At the PBE0 level, O1-NiO2 (space group P-3m1) (-1% equibiaxial strain in (0001)) shows a calculated smallest direct gap of 3.268 eV.
According to DFT (PBEsol), MoRu (space group P-6m2) (-2% uniaxial deformation along [11-20]) has a cell volume per atom of 14.2 Å^3/atom.
At the DFT (PBE) level, ordered Mn3Sn0.5Ge0.5 (space group P4/mmm) (uniaxial ε_[100] = +1.5%, ε⊥ = 0) (remark: not the ground state) shows a mean distance to the closest neighbouring atom of 2.606 Å, a shortest Sn–neighbor distance in the first coordination shell of 2.707 Å and a first-shell Sn bond distance (max.) of 2.761 Å.
According to DFT (PBEsol), Hf5SiN8 (space group I-4) has a mh* (harmonic average over directions) of 1.425 m_e.
At the HSE06@PBE level, SnO (space group Pmn21) shows a calculated band gap of 2.00 eV. When SnO (P4/nmm) is measured, the band gap is 0.7 eV.
At the DFT (PBE) level, Li2PdH4 (space group I4/mmm) shows a mh* (harmonic average over directions) of 1.230 m_e, an arithmetic mean of the Voigt and Reuss shear moduli of 12.28 GPa, a Hill-averaged Young's modulus of 32.01 GPa, a C11 of 77.86 GPa and a C12 of 4.27 GPa.
At the DFT (PBEsol) level, tetragonal KHF2 (-0.75% uniaxial deformation along [100]) shows a calculated smallest direct gap of 6.856 eV.
According to DFT (PBE), TiVRe (space group Imma) has a cell volume per atom of 15.6 Å^3/atom.
According to DFT (PBE), CrVCN (space group P4/mmm) (using the CrTiCN cell parameters) has a DOS within ~0.2 eV of EF of 0.870 states/eV per atom, a mean magnitude of the group velocity on the Fermi surface of 2.832 10⁵ m/s, a spin polarization ratio near the Fermi energy of 22.62 % and a maximum spin magnetic moment on a single atom of 1.565 Bohr magnetons.
According to r2SCAN meta-GGA, vacancy-ordered double perovskite Cs2ZrI6 has a calculated smallest direct gap of 2.123 eV.
According to DFT (PBE), TaNbTe5 (space group Pm) has a cell volume per atom of 36.2 Å^3/atom.
According to DFT (PBE), Al2NP (space group P-4m2) has a C44 of 86.97 GPa.
At the LAK level, Zn5HgSe6 (space group P3m1) shows a mh* (harmonic average over directions) of 0.445 m_e.
At the r2SCAN meta-GGA level, MoReS2Se2 (space group P-6m2) shows a calculated band gap of 0.00 eV.
According to DFT (PBEsol), ThNi5 (space group P6/mmm) (+0.75% equibiaxial strain in (0001)) has a DOS within ~0.2 eV of EF of 1.078 states/eV per atom, a spin polarization ratio near the Fermi energy of -23.32 %, a maximum spin magnetic moment on a single atom of 0.261 Bohr magnetons, an E_strained − E_unstrained of 1.622 meV per atom and an average in-plane stress (tensile positive) of 2.420 GPa.
At the PET-MAD-S 1.6 (machine-learned potential) level, ZrPdPb2 (space group P4/nmm) shows a cell volume per atom of 22.5 Å^3/atom.
According to LDA (VWN), Ni2CuSn (space group R3m) (+2% equibiaxial strain in (0001)) has a DOS within ~0.2 eV of EF of 0.521 states/eV per atom.
According to DFT (PBEsol), AgCu3In2 (space group Amm2) (+2.4% equibiaxial strain in (001)) has a cell volume per atom of 15.9 Å^3/atom.
According to DFT (PBE), PbGe (space group P63/mmc) (remark: doubtful: it includes the strain energy of another functional's geometry) has a relative energy E_rel (reference: I-4m2 structure) of 17.40 meV per atom.
At the DFT (PBEsol) level, RuMoS5 (space group I4mm) shows a DOS within ~0.2 eV of EF of 1.028 states/eV per atom.
At the DFT (PBE) level, TiNbCu2 (space group Pmm2) shows a ρ of 7.440 g/cc, a mean distance to the closest neighbouring atom of 2.706 Å, an a of 2.730 Å, a length of lattice vector b of 4.663 Å, a c of 4.697 Å and a mean distance between the niobium site and the 12 closest atoms of 2.767 Å.
At the DFT-LDA level, Cd2AsBr (space group R3m) shows a formation enthalpy of -0.33 eV/atom.
At the DFT (PBE) level, ZrIrSi2 (space group Pmn21) shows a formation enthalpy of -0.72 eV/atom.
At the r2SCAN meta-GGA level, BaSr2MgSi2O8 (space group P-3m1) shows a formation enthalpy of -3.27 eV/atom.